Calculated properties

r2SCAN+U gives CaF6K2Ni (Fm-3m) a computed minimum direct energy gap of 5.62 eV.

r2SCAN gives Ag2ScSn2Y (P3m1) (remark: metallic, and in good metals electrons carry most of the heat) a bulk/shear modulus ratio of 1.85, a longitudinal sound velocity of 4.40 km s⁻¹, a transverse sound velocity of 2.47 km s⁻¹, a mean acoustic wave velocity of 2.74 km s⁻¹, a Debye temperature θD of 289 K and a minimal lattice thermal conductivity (k_min) of 0.65 W/mK.

r2SCAN+rVV10 predicts that Br6GeInSc (P312) has an atomic volume of 32.6 Å³/atom.

r2SCAN predicts that Ca2Si3Zn (Fmmm) has an elastic stiffness C44 of 41.4 GPa, an elastic stiffness C55 of 56.9 GPa and an elastic stiffness C66 of 41.5 GPa.